First-principles data

amorphous ternary oxide containing gallium and zinc in a mole ratio of 1 to 5, Ga atom (neighbours O at 1.82, 1.82 and 1.83 Å; nearest metal Ga at 2.90 Å; 1.79 Å from the defect) at an O vacancy (charge +1; the missing O was bonded to 2 Ga and 1 Zn; nearest metals Ga at 1.8 Å, Ga at 2.0 Å, Zn at 2.6 Å, Zn at 3.0 Å and Zn at 3.4 Å)
functional: HSE06 on r2SCAN geometries
remark: a learned potential made the glass; this form is never the stable one in HSE06
s-channel spin population in the atom's projector augmented-wave sphere: 0.031 electrons
l = 1 projected spin population in the atom's PAW augmentation sphere: 0.065 electrons
atomic d spin population ρ_d within the PAW radius: 0.017 electrons

amorphous ternary oxide containing indium and gallium in a mole ratio of 1 to 1, O atom (neighbours Ga at 1.89 Å (which has 4 O), Ga at 1.91 Å (3 O), Ga at 2.02 Å (5 O); 3.48 Å from the defect) at an O vacancy (charge +1; the missing O was bonded to 3 Ga; nearest metals Ga at 2.0 Å, Ga at 2.0 Å, Ga at 2.4 Å, In at 3.4 Å and Ga at 3.7 Å)
functional: HSE06 on r2SCAN geometries
remark: a learned potential made the glass; it may ionize in a larger cell; this form is never the stable one in HSE06
s-channel spin population in the atom's projector augmented-wave sphere: 0.006 electrons
l = 1 projected spin population in the atom's PAW augmentation sphere: 0.038 electrons

non-crystalline Ga₂O₃, O atom (neighbours Ga at 1.81 Å (which has 4 O), Ga at 1.87 Å (5 O), Ga at 2.01 Å (5 O); 2.74 Å from the defect) at an O vacancy holding one H (charge 0; as H on metal; the missing O was bonded to 2 Ga; nearest metals Ga at 1.2 Å, Ga at 2.2 Å, Ga at 3.2 Å, Ga at 3.5 Å and Ga at 3.5 Å)
functional: r2SCAN
remark: a learned potential made the glass; this form is never the stable one in HSE06
s-channel spin population in the atom's projector augmented-wave sphere: 0.004 electrons
l = 1 projected spin population in the atom's PAW augmentation sphere: 0.028 electrons

amorphous In-Zn oxide (In:Zn = 1:5), In atom (neighbours O at 2.11, 2.13, 2.19 and 2.19 Å; nearest metal Zn at 3.05 Å; 1.94 Å from the defect) with the most spin in its sphere at an O vacancy (charge +1; the missing O was bonded to 3 In; nearest metals In at 1.9 Å, In at 2.2 Å, In at 2.9 Å, Zn at 3.1 Å and Zn at 3.2 Å)
functional: r2SCAN
remark: a learned potential made the glass; it may ionize in a larger cell; this form is never the stable one in HSE06
s-channel spin population in the atom's projector augmented-wave sphere: 0.059 electrons
l = 1 projected spin population in the atom's PAW augmentation sphere: 0.042 electrons
atomic d spin population ρ_d within the PAW radius: 0.012 electrons

amorphous InGaZnO4 of low density (5.53 g/cm³), O atom (neighbours Ga at 1.80 Å (which has 3 O), Zn at 1.98 Å (4 O), In at 2.20 Å (4 O); 2.89 Å from the defect) at an O vacancy holding one H (charge 0; as H on metal; the missing O was bonded to 1 In, 2 Ga and 1 Zn; nearest metals Ga at 1.8 Å, In at 2.5 Å, Ga at 2.6 Å, Zn at 2.6 Å and Zn at 3.3 Å)
functional: HSE06 on r2SCAN geometries
remark: a learned potential made the glass; it may ionize in a larger cell; this form is never the stable one in HSE06
s-channel spin population in the atom's projector augmented-wave sphere: 0.006 electrons
l = 1 projected spin population in the atom's PAW augmentation sphere: 0.053 electrons

amorphous ternary oxide containing gallium and zinc in a mole ratio of 5 to 1, O atom (neighbours Ga at 1.87 Å (which has 4 O), Ga at 1.94 Å (4 O), Zn at 2.06 Å (4 O), Ga at 2.26 Å (5 O); 2.4 Å from the defect) at an O vacancy (charge +1; the missing O was bonded to 3 Ga; nearest metals Ga at 1.9 Å, Ga at 2.1 Å, Ga at 2.4 Å, Ga at 2.4 Å and Ga at 3.2 Å)
functional: r2SCAN
remark: a learned potential made the glass; this form is never the stable one in HSE06
s-channel spin population in the atom's projector augmented-wave sphere: 0.006 electrons
l = 1 projected spin population in the atom's PAW augmentation sphere: 0.074 electrons

amorphous multicomponent oxide with In, Ga and Zn cations in a mole ratio of 1:1:2, O atom (neighbours Ga at 1.86 Å (which has 4 O), Zn at 1.96 Å (4 O), In at 2.15 Å (3 O); 4.35 Å from the defect) at an O vacancy holding one H (charge 0; as H on metal; the missing O was bonded to 1 In, 1 Ga and 2 Zn; nearest metals Ga at 1.8 Å, Zn at 2.3 Å, In at 2.5 Å, Zn at 2.5 Å and Ga at 3.4 Å)
functional: LAK on r2SCAN geometries
remark: a learned potential made the glass; this form is never the stable one in HSE06
s-channel spin population in the atom's projector augmented-wave sphere: 0.005 electrons
l = 1 projected spin population in the atom's PAW augmentation sphere: 0.062 electrons

amorphous multicomponent oxide with In, Ga and Zn cations in a mole ratio of 1:2:1, H atom (neighbours In at 1.79 Å (which has 5 O), Ga at 2.02 Å (5 O), Zn at 2.04 Å (4 O); nearest O at 2.37 and 2.41 Å) at an O vacancy holding one H (charge 0; as H on metal; the missing O was bonded to 1 In and 2 Ga; nearest metals In at 1.5 Å, Ga at 1.8 Å, Zn at 2.3 Å, Ga at 2.8 Å and Zn at 3.7 Å)
functional: LAK on r2SCAN geometries
remark: a learned potential made the glass; this form is never the stable one in HSE06
s-channel spin population in the atom's projector augmented-wave sphere: 0.005 electrons